DFT results

Formula & Space group & Functional & Result \\
\hline
SrGaSn & #186 & DFT (LDA) & formation energy -0.6 eV per atom \\
Sc$_{2}$CoGa$_{2}$Al$_{10}$ & #123 & DFT-PBEsol & shear modulus 58 GPa; Young's modulus 144 GPa \\